DFT results

formula & symmetry & functional & result \\
\hline
Mg2Al2Se5 & P-3m1, trigonal & hybrid DFT (HSE06) & high-frequency dielectric constant ε∞ 5.37; refractive index 2.32; birefringence Δn 0.051; sub-bandgap reflectance 0.158; high-frequency polarizability α∞ 29.5 Å³ per formula unit \\
Bi2B8O15 & P21 & DFT (r2SCAN) & dimensionless Fröhlich hole–phonon coupling constant 5.54; average energy of the polar longitudinal-optic modes 62 meV \\